Simulation summary

At the r²SCAN level, SrSn(PO4)2 (space group C2/c, No. 15) shows a valence-band separation E_v1 − E_v2 of 0.03 eV.

According to r2SCAN+rVV10, TlScP2Se7 (space group C2, No. 5) has a valence-band separation E_v1 − E_v2 of 0.05 eV.

According to r2SCAN+rVV10, C2H3ClCuN (space group Pnma) has a valence-band separation E_v1 − E_v2 of 0.00 eV.

According to r2SCAN+rVV10, C7H4Cl2N4 (space group P21/c) has a valence-band separation E_v1 − E_v2 of 0.00 eV.